Compound, Space group, Functional, Real relative permittivity (n² − k²) at 633 nm, Imaginary relative permittivity (2nk) at 633 nm
Hf2AsTe2, R-3m, r2SCAN+rVV10, 12, 10
holmium dihydride, Fm-3m, r2SCAN, 2.3, 0.33
SrGaSn3, C2/m, r2SCAN, -7.3, 23
ScPd15Cu4, P4/mmm, r2SCAN, -9.8, 20
Mg6Rh, Cmcm, r2SCAN, -12, 15
La5Au4Zn, P4/mmm, r2SCAN, -6.5, 19
V4Mo2Al3C3, C2/c, r2SCAN, 5.3, 15
La3IrSn3Ge2, P-62m, r2SCAN, 6.5, 17
Mg3SnN, Pm-3m, r2SCAN, 1.6, 3.7
Ta5Mn4Ru, P4/mmm, r2SCAN, 20, 34
Y4Pd15Sn, P4/mmm, r2SCAN, 8.2, 20
KTi3Bi5, P6/mmm, r2SCAN+rVV10, 6.5, 8.0
Hf2GaAl, Amm2, r2SCAN, 3.9, 15
Mg3Ni, P42/mnm, r2SCAN, -4.0, 18
Sc3Ni3Zn8, Immm, r2SCAN, -11, 17
La6In2NF, Fm-3m, r2SCAN+rVV10, -8.7, 20
CsRu2As2, I4/mmm, r2SCAN, 11, 9.9
Sr2Sn3Bi3, P-62m, r2SCAN+rVV10, 16, 26
Ti6IrSe2, P-62m, r2SCAN, -4.4, 29
Sr2Pd4GeBi3, P-4m2, r2SCAN, -7.8, 7.5
YScZnGa, F-43m, r2SCAN, 1.6, 25
Ni2CuAuZn4, R-3m, r2SCAN, -5.4, 7.8
Mn2RhN, R-3m, r2SCAN, -4.8, 18
ZrIr5Al4, P4/mmm, r2SCAN, 4.8, 19